DFT results

Compound  Space group  Method  Result
ScLiSiO4  Pnma  r2SCAN  √⟨u_a²⟩ of Si at 298 K 0.062 angstrom; rms vibrational amplitude of Si in the b direction at 298 K 0.066 angstrom; u_rms of Si along c at 298 K 0.061 angstrom; √⟨u_a²⟩ of O at 298 K 0.080 angstrom; rms vibrational amplitude of O in the b direction at 298 K 0.082 angstrom; u_rms of O along c at 298 K 0.076 angstrom
Ru3Ba2O10  C2/m  r2SCAN  √⟨u_a²⟩ of O at 298 K 0.091 angstrom; rms vibrational amplitude of O in the b direction at 298 K 0.092 angstrom; u_rms of O along c at 298 K 0.093 angstrom
AlGa2Pd2  P-3m1  r2SCAN  u_rms of Pd along c at 298 K 0.075 angstrom; r.m.s. amplitude of thermal vibration of Pd transverse to the c-axis at T = 298 K 0.079 angstrom; u_rms of Ga along c at 298 K 0.071 angstrom; r.m.s. amplitude of thermal vibration of Ga transverse to the c-axis at T = 298 K 0.097 angstrom; u_rms of Al along c at 298 K 0.122 angstrom; r.m.s. amplitude of thermal vibration of Al transverse to the c-axis at T = 298 K 0.076 angstrom
IrDySi  Pnma  r2SCAN  √⟨u_a²⟩ of Dy at 298 K 0.070 angstrom; rms vibrational amplitude of Dy in the b direction at 298 K 0.071 angstrom; u_rms of Dy along c at 298 K 0.069 angstrom; √⟨u_a²⟩ of Ir at 298 K 0.066 angstrom; rms vibrational amplitude of Ir in the b direction at 298 K 0.065 angstrom; u_rms of Ir along c at 298 K 0.069 angstrom